{"compound": "tetragonal CuRh5Fe4", "space_group": "#123", "system": "(101) face, 8.8 Å thick layer", "method": "r²SCAN", "average nearest-neighbor distance [Å]": 2.492, "film thickness (nucleus to nucleus) [Å]": 7.978, "min. internuclear distance [Å]": 2.415}
{"compound": "Sn2ZnY", "system": "(100) slab, ~9 Å thick, outermost Sn replaced by Si", "method": "GGA-PBEsol", "E_vac − EF [eV]": 3.9}